rhombohedral La1 Sc2 Zr1 (R3m)
functional: r2SCAN meta-GGA
nearest neighbours (Sc–Zr): 3.16 Å
nearest neighbours (La–La): 3.38 Å

monoclinic Ag7 In2 Sn2 (C2/m)
functional: r2SCAN meta-GGA
nearest neighbours (Ag–Ag): 2.81 Å
nearest neighbours (Ag–In): 2.82 Å
nearest neighbours (Ag–Sn): 2.89 Å

Na5P3O10·6H2O (P-1)
functional: r²SCAN+rVV10
nearest neighbours (H–O): 0.96 Å
nearest neighbours (P–O): 1.50 Å
nearest neighbours (Na–O): 2.29 Å

monoclinic As1 Cd1 Sb1 Sn1 (Cc)
functional: r²SCAN+rVV10
nearest neighbours (Sn–As): 2.63 Å
nearest neighbours (Cd–As): 2.64 Å
nearest neighbours (Cd–Sb): 2.81 Å

monoclinic Cs2 Ir1 O6 Rb3 (C2/m)
functional: r2SCAN meta-GGA
nearest neighbours (Ir–O): 1.92 Å
nearest neighbours (Rb–O): 2.71 Å
nearest neighbours (Cs–O): 2.91 Å

trigonal Br6 In1 Na1 Np1 (P-31c)
functional: r²SCAN+rVV10
nearest neighbours (Np–Br): 2.77 Å
nearest neighbours (Na–Br): 2.93 Å
nearest neighbours (In–Br): 3.19 Å

orthorhombic O5 P1 Ti1 Tl1 (Pnna)
functional: r2SCAN meta-GGA
nearest neighbours (P–O): 1.53 Å
nearest neighbours (Ti–O): 1.81 Å
nearest neighbours (Tl–O): 2.64 Å

hexagonal Sb1 Si3 Zr5 (P63/mcm)
functional: r2SCAN meta-GGA
nearest neighbours (Zr–Si): 2.70 Å
nearest neighbours (Zr–Sb): 2.82 Å
nearest neighbours (Zr–Zr): 2.89 Å

triclinic Br8 H2 Na1 Pu1 (P-1)
functional: r²SCAN+rVV10
nearest neighbours (H–Br): 1.44 Å
nearest neighbours (Pu–Br): 2.67 Å
nearest neighbours (Na–Br): 2.89 Å

orthorhombic Ag14 Ga1 Mg1 (Amm2)
functional: r2SCAN meta-GGA
nearest neighbours (Ag–Ga): 2.87 Å
nearest neighbours (Ag–Ag): 2.88 Å
nearest neighbours (Mg–Ag): 2.88 Å

orthorhombic Bi1 Cu1 Ni1 O4 (Imma)
functional: r²SCAN+U
nearest neighbours (Cu–O): 2.02 Å
nearest neighbours (Ni–O): 2.10 Å
nearest neighbours (Bi–O): 2.13 Å

triclinic Cu1 Li1 O9 P3 (P-1)
functional: r2SCAN meta-GGA
nearest neighbours (P–O): 1.47 Å
nearest neighbours (Cu–O): 1.92 Å
nearest neighbours (Li–O): 1.96 Å

hexagonal Bi3 In1 Zr5 (P63/mcm)
functional: r2SCAN meta-GGA
nearest neighbours (Zr–In): 2.91 Å
nearest neighbours (Zr–Zr): 2.99 Å
nearest neighbours (Zr–Bi): 3.02 Å

orthorhombic Ca3 Hg1 (Pnma)
functional: r2SCAN meta-GGA
nearest neighbours (Ca–Hg): 3.12 Å

La2InGe2 (Pbam)
functional: r2SCAN meta-GGA
nearest neighbours (Ge–Ge): 2.53 Å
nearest neighbours (In–Ge): 3.05 Å
nearest neighbours (La–Ge): 3.12 Å

triclinic C6H4BF3N2Se (P-1)
functional: r²SCAN+rVV10
nearest neighbours (C–H): 1.08 Å
nearest neighbours (C–N): 1.33 Å
nearest neighbours (B–F): 1.38 Å
nearest neighbours (N–Se): 1.77 Å